r2SCAN+rVV10 gives the (100) face of cubic LaTiO3 a surface energy of 1.6 J/m².

PBEsol predicts that the (011) face of Ni7PdSi8 [P-1, No. 2] (nonmagnetic calculation) has a surface energy of 2.0 J/m².

r²SCAN predicts that the (001) surface of Mn11Sn8 [Pnma] has a surface energy of 0.8 J/m².

r²SCAN gives the (011) surface of Ho2Ir2Zn [Immm] a surface energy of 1.6 J/m².

r²SCAN gives the (010) surface of Hf7SiO16 [Pc] (remark: perhaps lowered by a distortion) a surface energy of 1.9 J/m².

r2SCAN+rVV10 gives the (010) face of osarsite (OsAsS) a surface energy of 1.8 J/m².

r2SCAN+rVV10 gives the (0001) surface of Bi2Ge2Se5 [P-3m1] a surface energy of 0.1 J/m².

r²SCAN predicts that the (103) face of DyNb2Ga4 [I4/mmm, No. 139] has a surface energy of 1.8 J/m².

r²SCAN gives the (001) face of CaPd3Sn2 [C2/m, No. 12] a surface energy of 1.0 J/m².

r²SCAN predicts that the (210) face of InNbO3 [Fd-3m, No. 227] has a surface energy of 0.6 J/m².

r²SCAN gives the (0001) surface of Hf6CN2 [P-31m] a surface energy of 2.1 J/m².

r²SCAN predicts that the (22-1) face of Ca2Co3O8 [C2/m, No. 12] has a surface energy of 1.1 J/m².

r²SCAN gives the (101) face of TbIrGa3 [Pnma, No. 62] a surface energy of 1.3 J/m².

r²SCAN gives the (120) surface of Sr24Hf6O35Te [P1] a surface energy of 0.7 J/m².

r²SCAN gives the (12-32) face of Mg3RuO6 [R-3, No. 148] a surface energy of 1.1 J/m².

r2SCAN+rVV10 predicts that the (100) face of BaCu2Zn3 [Cmcm, No. 63] has a surface energy of 1.1 J/m².